La2SI2 [R-3m] | r2SCAN+rVV10 | calculated band gap in the presence of spin-orbit coupling 0.00 eV
YScSb2 [P4/mmm, No. 123] | HSE06 | calculated band gap in the presence of spin-orbit coupling 0.00 eV
AuSnF [C2, No. 5] | HSE06 | calculated band gap in the presence of spin-orbit coupling 0.00 eV
Ba2Au3GaGe4 [P-4m2, No. 115] | r²SCAN | calculated band gap in the presence of spin-orbit coupling 0.00 eV
Sc2MgPt [P4/mmm] | r²SCAN | calculated band gap in the presence of spin-orbit coupling 0.00 eV
Mo2IrB2 [Pnnm, No. 58] | r²SCAN | calculated band gap in the presence of spin-orbit coupling 0.00 eV
TiTa2C2 [C2/c, No. 15] | r²SCAN | calculated band gap in the presence of spin-orbit coupling 0.00 eV
kappa-phase Hf9Mo4Fe | r²SCAN | calculated band gap in the presence of spin-orbit coupling 0.00 eV
Sb2TeSe5 [Cmcm, No. 63] | HSE06 | calculated band gap in the presence of spin-orbit coupling 0.00 eV
Zr8Sn2C3N3 [P-3m1] | r²SCAN | calculated band gap in the presence of spin-orbit coupling 0.00 eV
La4SnGeTe2 [P2/m, No. 10] | HSE06 | calculated band gap in the presence of spin-orbit coupling 0.00 eV
Cr5SnS8 [Cm] | r²SCAN | calculated band gap in the presence of spin-orbit coupling 0.00 eV